HSE06 predicts that Ba2InNpS6 (P21/c) has a calculated direct band gap of 1.15 eV.

HSE06 predicts that C2MgSi2 (R-3m) has a calculated direct band gap of 3.21 eV, a density of 3.10 g/cc and a decomposition energy (negative if stable) of 109 meV atom⁻¹.

HSE06+D3 gives Ga4Se5Zn (P-3m1) a calculated direct band gap of 1.55 eV, a calculated band-gap energy (incl. SOC) of 1.52 eV, a density of 5.23 g/cc and a decomposition energy (negative if stable) of 47 meV atom⁻¹.

r2SCAN predicts that Au2Sc2SiSn (R3m) has a calculated direct band gap of 1.27 eV.

HSE06 predicts that thallium(I) triiodide (TlI3) (P-3c1) has a calculated direct band gap of 2.01 eV.

HSE06 gives FeMoSi (F-43m) a calculated direct band gap of 0.97 eV and a calculated band-gap energy (incl. SOC) of 0.28 eV.

HSE06 predicts that yttrium pyrogermanate (Y2Ge2O7) (C2/m) has a calculated direct band gap of 5.94 eV, a density of 4.66 g/cc and a decomposition energy (negative if stable) of -41 meV atom⁻¹.

HSE06 predicts that MgInSbTe (R3m) has a calculated direct band gap of 1.20 eV.

HSE06 predicts that AsHg (P-3m1) has a calculated direct band gap of 1.29 eV.

In experiments on Cu2ZnSiSe4 (wurtz-stannite, Pmn21), the smallest direct gap is 2.35 eV (300 K) and the band gap is 2.2 eV (300 K, indirect). HSE06 predicts that kesterite-type copper zinc silicon selenide has a calculated direct band gap of 1.94 eV and a calculated band-gap energy (incl. SOC) of 1.87 eV.

Experiment gives WO3 (Pbcn) a density of 7.16 g/cm³ (orthorhombic, 298 K). Experiment gives WO3 (P21/c) a smallest direct gap of 3.5 eV (direct optical gap, photoelectrochemical). HSE06 predicts that β-tungstic oxide (Pbcn) has a calculated direct band gap of 2.70 eV and a density of 6.94 g/cc.

r²SCAN+U predicts that Al2FeO12P3 (R-3c) has a calculated direct band gap of 1.72 eV.

HSE06 gives Cd2HgTe3 (Cmc21) a calculated direct band gap of 1.06 eV.

HSE06 gives Heusler alloy GeRu2Ti a calculated direct band gap of 0.91 eV and a calculated band-gap energy (incl. SOC) of 0.68 eV.

r²SCAN+U gives K3MoO4 (P-1) a calculated direct band gap of 1.47 eV and a calculated band-gap energy (incl. SOC) of 1.45 eV.

When O9Rb2Si4 (amorphous) is measured, the density is 2.862 g/cm³. r²SCAN0 predicts that O9Rb2Si4 (P-1) has a calculated direct band gap of 7.08 eV, a density of 2.76 g/cc and a decomposition energy (negative if stable) of 24 meV atom⁻¹.

HSE06 predicts that K2P4SnZn3 (Cm) has a calculated direct band gap of 0.83 eV, a density of 3.69 g/cc and a decomposition energy (negative if stable) of 1 meV atom⁻¹.

r²SCAN+rVV10 predicts that As2Be3Se2Si (Pmc21) has a calculated direct band gap of 1.66 eV.

r²SCAN+rVV10 predicts that BiO4Y (C2/c) has a calculated direct band gap of 1.61 eV.

HSE06 gives Ag2Ga2S3Te (C2) a calculated direct band gap of 1.91 eV.

HSE06 predicts that CaNa2Nb2O8Ta2 (Amm2) has a calculated direct band gap of 2.41 eV.

r2SCAN gives Cs2PbSi (I41cd) a calculated direct band gap of 0.99 eV.

HSE06 predicts that AsB2P (P-4m2) has a calculated direct band gap of 2.00 eV.

HSE06 predicts that F2O3Ti2 (I41/amd) has a calculated direct band gap of 4.05 eV.

HSE06 gives AlCrP2O2N4 (P21/m) a calculated direct band gap of 4.15 eV.

HSE06 predicts that CsGe8H (P2/m) has a calculated direct band gap of 0.96 eV.

r²SCAN+rVV10 predicts that CaSO4 (P41212) has a calculated direct band gap of 7.18 eV.

HSE06 gives Mo2Se5SiTe (P2) a calculated direct band gap of 1.79 eV and a calculated band-gap energy (incl. SOC) of 1.61 eV.

HSE06 gives pyrochlore Y2Hf2O7 (Fd-3m) a calculated direct band gap of 4.80 eV and a calculated band-gap energy (incl. SOC) of 4.72 eV.

HSE06 predicts that GeSi2O6 (P32) has a calculated direct band gap of 6.57 eV.

HSE06 predicts that Cu2Rb2S4Ti (P42/mcm) has a calculated direct band gap of 3.04 eV, a density of 3.70 g/cc and a decomposition energy (negative if stable) of -66 meV atom⁻¹.

HSE06 predicts that Ca6HfO8 (Fm-3m) has a calculated direct band gap of 5.85 eV.